Calculated properties

revPBE predicts that a (001)-oriented surface of AlSc2N3 (Immm, No. 71) (18.5 Å thick) has an E_vac − E_CBM of 2.09 eV.

GGA-PBE predicts that In2Ga3AlAsP5 (P1) has a volumetric mass density of 4.181 g/cm³, an average nearest-neighbor distance ⟨d_NN⟩ of 2.428 Å, an a-axis length of 5.690 Å, a b-axis lattice constant of 5.707 Å, a unit-cell parameter c of 8.968 Å and a mean bond length at the As site for 4-fold coordination of 2.512 Å.

RPBE predicts that a (001)-oriented surface of tetragonal SrMoO4 (12.2 Å thick) (remark: doubtful: it includes the strain energy of another functional's geometry) has a surface energy σ of 0.25 J/m².

GGA-PBE gives a (110)-oriented surface of CrVO4-III (4.6 Å thick) a surface energy σ of 0.45 J/m².